Computed values

With r²SCAN, we obtain for rutile titanium dioxide (shear strain of +3.6% between the [110] and [001] directions) (remark: without LO-TO splitting) a highest optical phonon frequency at Γ of 812 cm-1. Measurements on unstrained TiO2 (rutile, P42/mnm) find a highest zone-centre phonon of 826 cm⁻¹ (Raman-active B2g mode). Calculations on trigonal In₂GaAsSb₂ [P3m1] ((0001) plane strained biaxially by +0.75%) with SG4 (remark: without LO-TO splitting) yield a highest optical phonon frequency at Γ of 211 cm-1. With MACE-MPA-0 (machine-learned potential), we obtain for orthorhombic AgSi [Immm] (remark: without LO-TO splitting) a highest optical phonon frequency at Γ of 366 cm-1. Calculations on orthorhombic MnCo₄Al₂In [Pmmm] with HSE06 (remark: doubtful; without LO-TO splitting) yield a highest optical phonon frequency at Γ of 313 cm-1.